{"formula": "layer of adsorbed C2H5C5H4 on a Ru(10-11) slab", "case": "surface cell area 1.59 nm²", "xc": "optB88-vdW//rev-vdW-DF2", "remark": "not checked against measurements; a forced packing, past saturation", "average formation energy per adsorbate with respect to CH4 and H2 gases, 4.4 adsorbates/nm² [eV]": 6.53}
{"formula": "an adlayer of atomic Br on Mo(321)", "case": "1.11 nm² cell", "xc": "rev-vdW-DF2", "average formation energy per adsorbate at a coverage of 8.1 nm⁻², relative to gas-phase Br2 [eV]": -2.61, "average formation energy per adsorbate at a coverage of 9.0 nm⁻², relative to gas-phase Br2 [eV]": -2.43, "average formation energy per adsorbate at a coverage of 10.8 nm⁻², relative to gas-phase Br2 [eV]": -2.18}
{"formula": "layer of OH adsorbed on the molybdenum/silicon-terminated (110) face of tetragonal-phase MoSi2", "case": "surface cell area 1.25 nm²", "xc": "rev-vdW-DF2", "remark": "not checked against measurements; at best metastable in rev-vdW-DF2", "average formation energy per adsorbate with respect to H2O and H2 gases, 8.0 adsorbates/nm² [eV]": -0.72, "average formation energy per adsorbate with respect to H2O and H2 gases, 11.2 adsorbates/nm² [eV]": -0.70, "average formation energy per adsorbate with respect to H2O and H2 gases, 12.8 adsorbates/nm² [eV]": -0.67, "average formation energy per adsorbate with respect to H2O and H2 gases, 13.6 adsorbates/nm² [eV]": -0.60, "average formation energy per adsorbate with respect to H2O and H2 gases, 16.8 adsorbates/nm² [eV]": -0.33}